[PBE0-D3(BJ)/SMD//B3LYP-D4] the aqueous cleavage of the Si-O bond of SiF3-OSi(OH)3 (a cluster model of SiO2) by OH⁻, 2 further explicit waters, etchant at 1 mol/L, associative path (remark: this method missed its lab check; the change with temperature is unreliable): log10 of the Eyring rate constant per bond (s⁻¹) at 80 °C and 1 M etchant = 1.6